Simulation summary

r2SCAN+rVV10 predicts that a Br atom (bonded to 3 Cu of the surface) of adsorbed atomic Br on bare Cu(111) surface (coverage 1.14 per nm²) has a shortest bond length Br-Cu (to the surface) of 2.49 Å, a longest bond length Br-Cu (to the surface) of 2.50 Å and a height above the adsorbate-free surface's top heavy atom of 2.0 Å.